The reaction Te (adatom) + P (top layer) → Te (top layer) + P (adatom) (an adatom's exchange into the top layer) on InP(110) surface without adsorbates (lateral cell area of 1.47 nm²) was studied in transition-state theory on rev-vdW-DF2//r2SCAN+rVV10 (remark: not checked against measurements), where its base-10 logarithm of the barrier-crossing rate constant in s⁻¹ at 400 °C equals 6.1, its base-10 logarithm of the barrier-crossing rate constant in s⁻¹ at 550 °C equals 7.3 and its base-10 logarithm of the barrier-crossing rate constant in s⁻¹ at 700 °C equals 8.2.
Within transition-state theory on RPBE//r2SCAN+rVV10, the reaction GaCH3* → Ga* + CH3* (decomposition of an adsorbed fragment; the group's CH3 moves to a surface Ge atom that is bonded to its site) bridging neighbouring atoms of two dimers in one row (Si and Si) on otherwise clean Si$_{0.5}$Ge$_{0.5}$(001)-(2×1) coherently strained to Si (−2.0% strain) (lateral cell area of 2.36 nm²) (remark: r2SCAN+rVV10 missed its lab check on barriers; one random arrangement of the alloy; the reference surface relaxed to a lower form) is found to have a base-10 logarithm of the barrier-crossing rate constant in s⁻¹ at 400 °C of 4.6, a base-10 logarithm of the barrier-crossing rate constant in s⁻¹ at 600 °C of 6.5, a base-10 logarithm of the barrier-crossing rate constant in s⁻¹ at 800 °C of 7.7 and a base-10 logarithm of the barrier-crossing rate constant in s⁻¹ at 1000 °C of 8.5.
Within transition-state theory on ωB97M-V//r2SCAN+rVV10, the reaction GeCl2(g) + H* → GeHCl2* (insertion in a surface bond) at a surface Si atom on H-passivated Si(111) (lateral cell area of 1.15 nm²) (remark: not checked against measurements) is found to have a log10 of the rate constant in s⁻¹ from the adsorbed state at 800 °C of 6.4 and a log10 of the rate constant in s⁻¹ from the adsorbed state at 1000 °C of 7.3.
The etch step (*O)3SiF + HF(g) + H2O(g) → (*O)2SiF2 + *OH + H2O(g) (HF breaking the Si-O back bond, with H2O as the proton's relay; once the site has reacted with 1 HF) on α-quartz SiO$_{2}$(0001) (bare, siloxane-bridged surface, no silanols) (1.44 nm² slab model) was studied in transition-state theory on HSE06-D3(BJ)//r2SCAN+rVV10 with a ωB97M-V cluster correction (remark: r2SCAN+rVV10 missed its lab check on barriers; the products lie above the transition state), where its log10 of the rate constant in s⁻¹ for reaction from the adsorbed state at 25 °C equals 0.7, its log10 of the rate constant in s⁻¹ for reaction from the adsorbed state at 250 °C equals 5.1 and its log10 of the rate constant in s⁻¹ for reaction from the adsorbed state at 600 °C equals 7.5.
Within transition-state theory on rev-vdW-DF2//r2SCAN+rVV10, the etch step (*N)2(*NH)SiF + HF(g) + NH3(g) → (*N)2SiF2···*NH2 + NH3(g) (HF adding across the Si-N back bond (to *NH), with NH3 as the proton's relay) on amorphous Si$_{3}$N$_{4}$ terminated with 4.3 F atoms and 4.3 NH groups per nm² (at the reacting Si, whose initial neighbours F, N, N and N sit at 1.59, 1.69, 1.80 and 1.84 Å, lateral cell area 1.16 nm²) (remark: r2SCAN+rVV10 missed its lab check on barriers; its edge-sharing tetrahedra may be unusually reactive; one patch of a glass that a learned potential made; one site of one small amorphous model; other bonds change too; the surface is metastable, as it has a lower form) is found to have a log10 of the rate constant in s⁻¹ for reaction from the adsorbed state at 25 °C of 3.6, a log10 of the rate constant in s⁻¹ for reaction from the adsorbed state at 250 °C of 7.4 and a log10 of the rate constant in s⁻¹ for reaction from the adsorbed state at 600 °C of 9.4.
The reaction O-H* + (O)2GaEt* → (O)3Ga* + C2H6 (later ligand exchange; following O-H* + GaEt3 → O-GaEt2* + C2H6 and then O-H* + O-GaEt2* → (O)2GaEt* + C2H6; the grafted Ga is bonded to two O and one OH of the surface) on hydroxylated Al$_{2}$O$_{3}$(0001) of the α phase, with 15.3 bridging OH groups per nm² (lateral cell size 1.37 nm²) was studied in transition-state theory on r2SCAN+rVV10 (remark: this method missed its lab check on barriers), where its common logarithm of the barrier-crossing rate coefficient in s⁻¹ at 100 °C equals -6.7, its common logarithm of the barrier-crossing rate coefficient in s⁻¹ at 200 °C equals -2.5, its common logarithm of the barrier-crossing rate coefficient in s⁻¹ at 300 °C equals 0.1 and its common logarithm of the barrier-crossing rate coefficient in s⁻¹ at 400 °C equals 2.0.
The ligand transfer F* + B(CH3)3 → CH3* + BF(CH3)2, which hands CH3 to a top Al atom (originally bonded to 4 F and 2 O) on glassy AlOF (A = 1.39 nm² per surface cell) was studied in transition-state theory on HSE06-D3(BJ)//r2SCAN+rVV10 (remark: r2SCAN+rVV10 missed its lab check on barriers; one site of one small amorphous model; the starting site has a lower form), where its log10 of the rate constant (s⁻¹) from the adsorbed state at 150 °C equals -5.5, its log10 of the rate constant (s⁻¹) from the adsorbed state at 250 °C equals -2.2 and its log10 of the rate constant (s⁻¹) from the adsorbed state at 350 °C equals 0.1.
The etch step (*Ge)GeF3 + HF(g) → *GeH + GeF4(g) (HF breaking the last Ge-Ge back bond; once the site has reacted with 2 F2) on Ge(100)-(2×1):F with one F per dimer atom (1.28 nm² slab model) was studied in transition-state theory on r2SCAN+rVV10 (remark: this method missed its lab check on barriers; other bonds change too), where its log10 of the rate constant in s⁻¹ for reaction from the adsorbed state at 600 °C equals 2.0.
Within transition-state theory on RPBE//r2SCAN+rVV10, the reaction O-InMe2* + OH → O-InMe(OH)* + Me (ligand's substitution by a radical; following O-H* + InMe3 → O-InMe2* + CH4; the grafted In is bonded to one O and one OH of the surface) on hydroxylated bixbyite In2O3(111), with 3.4 bridging OH per nm² (1.78 nm² cell) (remark: not checked against measurements; a barrierless path may exist; a lower path may exist; the surface has already gained unpaired spins) is found to have a log10 of the rate constant in s⁻¹ from the adsorbed state at 100 °C of 11.6, a log10 of the rate constant in s⁻¹ from the adsorbed state at 200 °C of 11.9, a log10 of the rate constant in s⁻¹ from the adsorbed state at 300 °C of 12.0 and a log10 of the rate constant in s⁻¹ from the adsorbed state at 400 °C of 12.1.
Within transition-state theory on rev-vdW-DF2//r2SCAN+rVV10, the reaction O-H* + O-ZrCl3* → (O)2ZrCl2* + HCl (later ligand exchange; following O-H* + ZrCl4 → O-ZrCl3* + HCl; the grafted Zr is bonded to one O and two OH of the surface) on hydroxylated hexagonal La$_{2}$O$_{3}$(0001) surface with 10.0 OH/nm² (lateral cell area of 1.20 nm²) (remark: r2SCAN+rVV10 missed its lab check on barriers; a lower path may exist; may be largely strain; other bonds change too; the products lie above the transition state) is found to have a base-10 logarithm of the barrier-crossing rate constant in s⁻¹ at 100 °C of -8.1, a base-10 logarithm of the barrier-crossing rate constant in s⁻¹ at 200 °C of -3.6, a base-10 logarithm of the barrier-crossing rate constant in s⁻¹ at 300 °C of -0.6 and a base-10 logarithm of the barrier-crossing rate constant in s⁻¹ at 400 °C of 1.6.
Within transition-state theory on RPBE//r2SCAN+rVV10, the etch step *OH + *OH → *O + H2O(g) (H2O forming from OH and a neighbouring OH; once the site has reacted with 2 HF) on clean RuO$_{2}$(110) (A = 1.18 nm² per surface cell) (remark: not checked against measurements; its electronic state is in doubt; r2SCAN+rVV10's magnetism here may be an artefact; the initial surface may have a lower form; the products lie above the transition state) is found to have a log10 of the first-order rate constant k (s⁻¹) for crossing the barrier at 25 °C of -14.9, a log10 of the first-order rate constant k (s⁻¹) for crossing the barrier at 250 °C of -2.6 and a log10 of the first-order rate constant k (s⁻¹) for crossing the barrier at 600 °C of 4.0.
Within transition-state theory on HSE06-D3(BJ)//r2SCAN+rVV10, the reaction NH3(g) + C2H5* → NH2* + C2H6(g) (exchange with a surface group; the molecule's H atom bonds to the surface group's C atom, and the rest of the molecule stays on the surface) at a surface Al atom on AlN(0001) surface with spectator H adatoms away from the reaction site (three-quarters of the surface atoms H-terminated, an adjacent Al among them, A = 1.00 nm² per cell) (remark: not checked against measurements; a higher saddle may lie on the way; the barrier may be largely the molecule's release from another site) is found to have a log10 of the rate constant in s⁻¹ from the adsorbed state at 1100 °C of 8.0, a log10 of the rate constant in s⁻¹ from the adsorbed state at 1350 °C of 8.8 and a log10 of the rate constant in s⁻¹ from the adsorbed state at 1600 °C of 9.4.
The reaction CH3* + H* → CH4(g) (recombinative desorption) at two bonded surface atoms (In-CH3 and As-H) on otherwise clean GaAs(110) surface (lateral cell area of 1.35 nm²) was studied in transition-state theory on HSE06-D3(BJ)//r2SCAN+rVV10 (remark: r2SCAN+rVV10 missed its lab check on barriers; a higher saddle may lie on the way), where its base-10 logarithm of the barrier-crossing rate constant in s⁻¹ at 400 °C equals 1.0, its base-10 logarithm of the barrier-crossing rate constant in s⁻¹ at 550 °C equals 3.2 and its base-10 logarithm of the barrier-crossing rate constant in s⁻¹ at 700 °C equals 4.7.
Within transition-state theory on HSE06-D3(BJ)//r2SCAN+rVV10, the reaction CH3* + H* → CH4(g) (recombinative desorption) at two bonded surface atoms (Ga-CH3 and P-H) on otherwise clean GaAs(110) surface (lateral cell area of 1.35 nm²) (remark: r2SCAN+rVV10 missed its lab check on barriers; a higher saddle may lie on the way) is found to have a base-10 logarithm of the barrier-crossing rate constant in s⁻¹ at 400 °C of -0.8, a base-10 logarithm of the barrier-crossing rate constant in s⁻¹ at 550 °C of 1.8 and a base-10 logarithm of the barrier-crossing rate constant in s⁻¹ at 700 °C of 3.5.
The etch step O3(g) → O (on 1 Se) + O2 (near the surface, with no covalent bond to it) (O3 breaking its O-O bond) on 1L WSe$_{2}$ (A = 1.51 nm² per surface cell) was studied in transition-state theory on HSE06-D3(BJ)//r2SCAN+rVV10 (remark: not checked against measurements; a spin crossing wasn't calculated; its electronic state is in doubt), where its log10 of the rate constant (s⁻¹) from the adsorbed state at 25 °C equals -1.8 and its log10 of the rate constant (s⁻¹) from the adsorbed state at 250 °C equals 4.5.
Within transition-state theory on HSE06-D3(BJ)//r2SCAN+rVV10 with a ωB97M-V cluster correction, the reaction O-H* + WF6 → O-WF5* + HF (first ligand exchange) on 4H-SiC(0001) with every top Si atom capped by one OH (lateral cell area of 0.98 nm²) (remark: r2SCAN+rVV10 missed its lab check on barriers; a lower path may exist; on the hexagonally stacked one of this polytype's two terraces) is found to have a log10 of the rate constant in s⁻¹ from the adsorbed state at 300 °C of 2.9 and a log10 of the rate constant in s⁻¹ from the adsorbed state at 400 °C of 4.0.
The reaction F* + H* → HF (ligand's removal by adsorbed hydrogen; following HF → F* + H*) on bare Pt(111) (1.07 nm² cell) was studied in transition-state theory on RPBE//r2SCAN+rVV10 (remark: not checked against measurements; its electronic state is in doubt), where its base-10 logarithm of the barrier-crossing rate constant in s⁻¹ at 100 °C equals 8.9, its base-10 logarithm of the barrier-crossing rate constant in s⁻¹ at 200 °C equals 9.7, its base-10 logarithm of the barrier-crossing rate constant in s⁻¹ at 300 °C equals 10.2 and its base-10 logarithm of the barrier-crossing rate constant in s⁻¹ at 400 °C equals 10.6.
Within transition-state theory on RPBE//r2SCAN+rVV10, the reaction 2 N (adatoms) → N2(g) (desorption of a group V dimer) at two adatoms in neighbouring hollows (bare N and bare N) on clean Al0.25Ga0.75N(0001) with N adatoms (not counting the cost of moving one adatom there from the 2×2 pattern, 1.04 nm² cell) (remark: not checked against measurements; a higher saddle may lie on the way; a spin crossing wasn't calculated; its electronic state is in doubt; one random arrangement of the alloy) is found to have a base-10 logarithm of the barrier-crossing rate constant in s⁻¹ at 700 °C of 2.0, a base-10 logarithm of the barrier-crossing rate constant in s⁻¹ at 900 °C of 4.0 and a base-10 logarithm of the barrier-crossing rate constant in s⁻¹ at 1100 °C of 5.4.
Within transition-state theory on RPBE//r2SCAN+rVV10, the reaction OMe* → H2C=O* + H* (ligand's decomposition on a metal; following MeOH → OMe* + H) on bare Ir(111) (1.02 nm² cell) is found to have a base-10 logarithm of the barrier-crossing rate constant in s⁻¹ at 100 °C of 10.8, a base-10 logarithm of the barrier-crossing rate constant in s⁻¹ at 200 °C of 11.2, a base-10 logarithm of the barrier-crossing rate constant in s⁻¹ at 300 °C of 11.4 and a base-10 logarithm of the barrier-crossing rate constant in s⁻¹ at 400 °C of 11.6.
The reaction ZrCl4 → ZrCl3* + Cl* (dissociative adsorption) on clean a-InGaZnO$_{4}$ slab (lateral cell size 1.16 nm²) was studied in transition-state theory on RPBE//r2SCAN+rVV10 (remark: r2SCAN+rVV10 missed its lab check on barriers; one patch of a glass that a learned potential made), where its log10 of the rate constant (s⁻¹) for reaction from the adsorbed state at 100 °C equals 6.4, its log10 of the rate constant (s⁻¹) for reaction from the adsorbed state at 200 °C equals 7.6, its log10 of the rate constant (s⁻¹) for reaction from the adsorbed state at 300 °C equals 8.4 and its log10 of the rate constant (s⁻¹) for reaction from the adsorbed state at 400 °C equals 8.9.
Within transition-state theory on rev-vdW-DF2//r2SCAN+rVV10, the etch step *OH + *OH → *O + H2O(g) (H2O forming from OH and a neighbouring OH; once the site has reacted with 2 HF) on clean IrO$_{2}$(110) (A = 1.20 nm² per surface cell) (remark: not checked against measurements; its electronic state is in doubt; the initial surface may have a lower form; the products lie above the transition state) is found to have a log10 of the first-order rate constant k (s⁻¹) for crossing the barrier at 25 °C of -24.8, a log10 of the first-order rate constant k (s⁻¹) for crossing the barrier at 250 °C of -8.1 and a log10 of the first-order rate constant k (s⁻¹) for crossing the barrier at 600 °C of 0.8.